Within PBEsol, a 2D slab of InSbTe3 (uniaxial strain εxx = +2%, x ∥ shortest lattice vector) is found to have a calculated smallest valence-to-conduction band gap at the same k-point of 1.048 eV.